Simulation summary

Li6WN4 [P42/nmc] was studied in r2SCAN meta-GGA, where its magnetic moment per atom equals 0.00 μ_B/atom.
Within r2SCAN+rVV10, Hf3TiGe7TcF32 [P1] (remark: the magnetic order is undecided) is found to have a magnetic moment per atom of 0.11 μ_B/atom.
Within r2SCAN meta-GGA, CaN9 [I422] is found to have a magnetic moment per atom of 0.00 μ_B/atom.
La2NF [I41/amd] was studied in r2SCAN meta-GGA, where its magnetic moment per atom equals 0.00 μ_B/atom.
Sc3ZrN [P63/mmc] was studied in r2SCAN meta-GGA, where its magnetic moment per atom equals 0.00 μ_B/atom.
Within r2SCAN meta-GGA, GaSi3C3N [R3m] is found to have a magnetic moment per atom of 0.00 μ_B/atom.
Within HSE06 hybrid DFT, Ti3O3N2 [C2/m] is found to have a magnetic moment per atom of 0.00 μ_B/atom.
Zr3Al2Ge [Cmcm] was studied in r2SCAN meta-GGA, where its magnetic moment per atom equals 0.00 μ_B/atom.